DFT results

Q: What does r2SCAN+rVV10 on r2SCAN geometries give for an additional tungsten atom in the amorphous HfO₂ matrix (charge +5, mean over cells) (remark: not checked against measurements; a learned potential made the glass; a saddle is unconfirmed; a lower path may be missing)?
A: The barrier to migrate 10 Å from its lowest site is 6.81 eV.

Task: estimate the r²SCAN result for V_O defect in the interface region of HfSiO₄ on Si(001) (7.4 Å into the amorphous HfSiO4 from interface 2, the lower (001) face of Si against HfSiO4, at a site bonded to 1 Hf + 1 Si, Fermi level at the VBM of Si, against O2 molecules) (remark: one site in one model; not checked against measurements).
Answer: formation energy (charge +1) 6.37 eV and formation energy (charge 0) 6.28 eV